Calculated properties

| crystal | symmetry | system | theory | remark | result |
|---|---|---|---|---|---|
| Al3Pd2 | #164 | freestanding 1.17-nm-thick (10-10)-oriented thin film, conduction along [1-210] at 300 K, 10 layers of atoms, each face ending in aluminum | RPBE on rescaled r2SCAN geometries | not checked against measurements | G_ball/W (ΔEF = -0.2 eV) 7.07 G₀/nm; G_ball/W (ΔEF = -0.1 eV) 7.52 G₀/nm; G_ball/W (ΔEF = +0.1 eV) 7.29 G₀/nm; G_ball/W (ΔEF = +0.2 eV) 8.48 G₀/nm |
| amorphous InGaZnO_x (In/Ga/Zn molar ratio 2/3/1) | - | O atom (bonded to 2 In and 2 Ga at 1.88 to 2.26 Å), no defects, quench #3 | HSE06 on r2SCAN geometries | such values missed their lab check; a learned potential made the glass | nuclear quadrupole coupling constant C_Q of ¹⁷O 3.00 MHz |
| reaction SiH3N(CH3)2* → SiH2N(CH3)2* + H* on Si-terminated CoSi2(111) precovered with 2.7 Me-amd per nm² | - | 1.49 nm² cell, Me-amd: N,N'-dimethylacetamidinate | RPBE//rev-vdW-DF2 | the layer has a lower arrangement that the search missed; the clean surface was searched harder than the layer; it binds differently on the clean surface; the clean surface's cell may differ in width; the clean surface's value is doubtful | ΔETS relative to the clean surface (gas-phase reference for both) 1.17 eV |
| a free-standing (001) film of 6 cation layers cut from polar orthorhombic (Pca21) HfO2 | - | polar axis c, 1×2 cell, with 2 × (OH⁻ added on the positive face and H⁺ added on the negative face), doped with 2 N for O and 1 O vacancy per 52 Å² cell, dopants in the middle layers | r2SCAN+rVV10 | not checked against measurements; the doped film is only metastable; includes a rearrangement of a face | dissolution energy of N from NH3 with formation of H2O 3.084 eV per N |
| Si-rich a-SiN:H with 13 at.% H (Si52N56H16 model) | - | reaction Si-H + H2 → Si-H + H2 of one molecule with one Si-H bond, representative 1.46 Å bond, attacked Si with 1 H, 2 N and 1 Si neighbours, leaving H with 1 Si neighbours | r2SCAN+rVV10 | this method missed its lab check on reaction energies; the glass is a bond-switching model; an exchange, so it measures only a rearrangement of the glass | Gibbs free energy of reaction at 25 °C with the byproduct released to the gas phase and each gas at 1 bar 0.00 eV; Gibbs free energy of reaction at 400 °C with the byproduct released to the gas phase and each gas at 1 bar 0.00 eV; Gibbs free energy of reaction at 900 °C with the byproduct released to the gas phase and each gas at 1 bar 0.00 eV |
| o-Hf0.5Zr0.5O2(100) on a-SiO2 | - | O vacancy (charge 0; 5.7 Å into the amorphous SiO2 from the interface; nearest its centre are Si at 1.4 Å, Si at 1.4 Å and O at 2.3 Å) in a stack | PBEsol on HSE06 geometries | atoms' shifts narrowly missed their lab check; one small model of the interface; the alloy is an ordered stand-in | initial-state ΔBE(O 1s) due to the defect (single atom, higher ΔBE of 2 site types 2.7 Å from defect center) 0.16 eV; Si 2p ΔBE due to the defect (initial state, single atom, r = 3.2 Å from the defect centre) -0.12 eV; Si 2p ΔBE due to the defect (initial state, single atom, r = 3.3 Å from the defect centre) 0.02 eV; O 1s ΔBE due to the defect (initial state, single atom, r = 3.5 Å from the defect centre) 0.08 eV; initial-state Si 2p core-electron binding energy shift (ΔCEBE) induced by the defect on one atom lying 3.6 Å from its centre, the lower in value of 2 classes at that radius 0.00 eV; initial-state ΔBE(Si 2p) due to the defect (single atom, higher ΔBE of 2 site types 3.6 Å from defect center) 0.12 eV |
| Si2H6* → 2 SiH3* on F-precovered Mo(110) (7.1 F/nm²) | - | in-plane cell area 1.12 nm² | optB88-vdW//rev-vdW-DF2 | not checked against measurements; the layer rearranges into a higher form than its reference, and a lower one may exist; an adsorbate has partly split; an adsorbed state may be short-lived; it may split as it lands | surface reaction energy ΔE, each adsorbate in its own cell 0.27 eV |
| 4H-SiC | #186 | O_i–S_C complex, 4H polytype, charge +1, spin 1/2, on the quasi-cubic site of C, about C1 symmetry, nucleus: C with 4 Si at 1.86 to 1.90 Å, 2.73 Å from the atom with the most spin | DD-PBE0 on HSE06 geometries | this charge is never the stable one | isotropic ¹³C hyperfine coupling constant 30.0 MHz; axial component b of the carbon-13 hyperfine tensor (A∥ = a + 2b) 5.87 MHz; Voronoi spin population of the atom 0.056 electrons |
| amorphous InGaZnO_x (In/Ga/Zn molar ratio 10/1/1) | - | O atom (bonded to 4 In at 2.10 to 2.44 Å), no defects, quench #7 | r2SCAN meta-GGA | such values missed their lab check; a learned potential made the glass | nuclear quadrupole coupling constant C_Q of ¹⁷O -1.85 MHz; quadrupolar asymmetry 0.76 |
| fourth transition state in the aqueous cleavage of the Si-N bond of Si(NH2)2-NH in the ring Si(NH2)2NH(SiH2NH)3 (a cluster model of silicon nitride) by acid hydrolysis with H3O⁺ | - | 3 further explicit waters, etchant at 1 mol/L, associative path; at this point: Si-N breaks | ωB97M-V/SMD//B3LYP-D4 | - | bond order (Wiberg) of the Si–N linkage to the departing fragment 0.20; IAO-derived charge of the silicon center 1.76 e; IAO charge on the leaving N -0.98 e |
| gas-phase reaction MoOCl4 + Si(OCH3)(OSiH3)3 → Mo(OSi(OSiH3)3)(CH3O)Cl4 | - | second reactant: a molecular model of a methoxy group; surface modeled: silica | PW6B95-D3(BJ)//ωB97X-D3(BJ) (ωB97X-V for some structures) | not checked against measurements | singlet TS enthalpy relative to isolated reactants (T = 298 K) 46.6 kJ mol⁻¹ |
| Ti(CH3CH(CH3)O)4 adsorbed on Si/Ti-terminated C54-TiSi2(131) (axes a < b < c) | - | - | rev-vdW-DF2 | this method missed its lab check | adsorption energy E_ads (negative = bound) -3.74 eV; reaction energy to form it from solid titanium and gaseous CH4, H2O and H2 0.50 eV |
| ZrSi2 | Cmcm | Be on Si's site, the lowest of the inequivalent sites | r2SCAN meta-GGA | - | net Bader charge of beryllium 0.79 e; local magnetic moment on Be 0 Bohr magnetons; relaxation volume -3.9 Å^3; closest Be-Si contact 2.20 Å; closest Be-Zr contact 2.75 Å |
| supported Al_5 cluster on 1L SnS2 (1T polytype) | - | lowest-energy non-flat-lying structure | r2SCAN+rVV10 | - | smallest Al-Al separation within the cluster 2.64 Å; nearest-neighbor distance to a surface S atom 2.27 Å; Bader net charge on the supported cluster (positive = electron-deficient) 5.06 e; Hirshfeld-partitioned net spin moment on the supported cluster 0.6 Bohr magnetons; energy to detach the cluster from the support with its shape held frozen (positive if bound) 5.77 eV |
| Ru | #194 | pair of chlorine atoms substituting for ruthenium in off-center positions, supercell size: 96 sites | PBEsol on rescaled r2SCAN geometries | not checked against measurements; may include binding to the vacancy beside Cl; the two sharing one site, which wasn't tried, may be lower; only an order of magnitude, with no vibrational entropy | log10 of the equilibrium association constant K = [XY]/([X][Y]) in dilute solution at 100 °C (pair and free-solute concentrations per host atom) 14.8; log10 of the equilibrium association constant K = [XY]/([X][Y]) in dilute solution at 400 °C (pair and free-solute concentrations per host atom) 8.4 |
| β-Ga2O3 (010) surface without adsorbates | - | O atom (bonded to H and C, and to Ga of the surface; donating an H bond to O) of intact adsorbed hexafluoroacetylacetone (enol), coverage = 0.73/nm2 | HSE06 ΔSCF on r2SCAN+rVV10 geometries | its lab check passed, but had no case like this; the surface is metastable, as it has a lower form; at best metastable, as a reacted form is lower; a bond of the surface opens | EB(O 1s) (adsorbate-free surface E_vac = 0, calibrated to one experimental line) 539.52 eV; ΔBE(O 1s) vs. the substrate peak 3.23 eV |
| alpha-Al2O3 | - | La_Al–C_O complex, ground-state structure at each charge state q | HSE06 hybrid DFT | the supercell may bias an open shell's anisotropy; not checked against measurements | formation energy change ΔE_form at the VBM for defect charge -1 and a -1.5% hydrostatic change in cell volume 604 meV; formation energy change ΔE_form at the VBM for defect charge -1 and a +1.5% hydrostatic change in cell volume -592 meV; formation enthalpy change of the defect in charge state -1 with -2% equibiaxial strain in the (001) plane, Fermi energy at the valence-band edge 1546 meV; formation enthalpy change of the defect in charge state -1 with +2% equibiaxial strain in the (001) plane, Fermi energy at the valence-band edge -1680 meV; formation energy at -1% strain under [100] uniaxial stress relative to the unstrained crystal, charge state -1, energetically most favourable orientation, Fermi level at the valence band maximum 241 meV; formation energy at +1% strain under [100] uniaxial stress relative to the unstrained crystal, charge state -1, energetically most favourable orientation, Fermi level at the valence band maximum -327 meV |
| Ge(001)-(2×1) with all other surface sites capped by Cl | - | reaction SiH3Cl(g) → SiH2Cl* + H* (dissociative adsorption) at the two atoms of one dimer (bare Ge and bare Ge), A = 2.56 nm² per surface cell | RPBE//r2SCAN+rVV10 | not checked against measurements | adsorption energy before reaction (negative if bound) 0.00 eV; energy change on going from the separated reactants to the product -0.78 eV |
| reaction SiF3-OSn(OH)3 + H2O (aqueous Si–O cleavage, Sn silicate cluster model) | - | 3 additional explicit water molecules, pure water, associative mechanism | PBE0-D3(BJ)/SMD//B3LYP-D4 | this method missed its lab check; includes the metal's uptake of water; the metal may hold too few waters; forms with a further bridge, which can be much lower, were left out | ΔG of the product complex vs. separated reactants (25 °C) -23.9 kJ mol⁻¹ |
| third transition state in the aqueous cleavage of the Si-Si bond of SiH(OSiH3)2-SiH3 (a cluster model of silicon's native oxide) by F⁻ with NH4⁺ | - | 3 further explicit waters, etchant at 1 mol/L, its parts already together, associative path; at this point: 2 H transfers | ωB97M-V/SMD//B3LYP-D4 | - | IAO-derived charge of the silicon center 1.74 e; IAO charge on the leaving Si 0.04 e |
| (101)-oriented alpha-cristobalite SiO2 with 4.9 Q3 Si-OH surface sites per nm² | - | band of the symmetric Si-C stretch of CH3 bonded to Si (mixed with the motion of the slab's own bonds; symmetric Si-O stretch of O bonded to two Si; one mode per cell) at the reacting site after the step O-H* + SiMe3(OEt) → O-SiMe2(OEt)* + CH4, in-plane cell area of 1.6 nm² | GGA-PBEsol | such values missed their lab check in r2SCAN+rVV10; the product may have lower forms; less sure, as it couples to atoms that were held | vibrational frequency in the harmonic approximation 595 cm-1 |
| orthorhombic (Pca2_1) Hf0.5Zr0.5O2(001) ferroelectric capacitor with W(110) electrodes at zero bias | - | 8 cation planes thick, ordered alloy, bcc W strained to fit the film, abrupt single-domain model, polarization counted from cubic fluorite, with Sr in place of all the outermost cations and 1 O removed for each outermost cation at its top interface, polarized away from the top interface | TASK on r2SCAN+rVV10 geometries | not checked against measurements | Φn(top interface) − Φn(stoichiometric top interface) -0.60 eV |
| Pt | Fm-3m | W on Pt's site at the top of the slip by 1/6[11-2] on (111) | PBEsol on r2SCAN geometries | not checked against measurements; the reference site may not be converged | segregation energy at the site closest to the fault plane (negative = bound) -0.042 eV; E_seg at the most stable site near the fault, negative for binding -0.042 eV |
| Os | #194 | carbon interstitial migration, direction of minimum diffusivity, lying in the (001) plane | PBEsol + harmonic transition-state theory on rescaled r2SCAN geometries and vibrations | the same calculation in r2SCAN missed its lab check on diffusivities | log₁₀ D (D in m²/s) at 100 °C -30.0; log₁₀ D (D in m²/s) at 400 °C -19.3; log₁₀ D (D in m²/s) at 800 °C -14.4; effective activation energy of diffusivity, −kB d(ln D)/d(1/T), at 400 °C 1.77 eV; log₁₀[D₀/(m² s⁻¹)] at 400 °C -6.1 |